Si hopping along Si⁰-Si²⁺-O at a Si(001)/SiO2 interface, model A (entry 47: Si-Si 2.36 Å, Si-O-Si 147°) / HSE06 / defect formation energy relative to the atom in c-Si 4.61 eV / energy change ΔE of the diffusion jump -1.39 eV / migration energy 0.0900 eV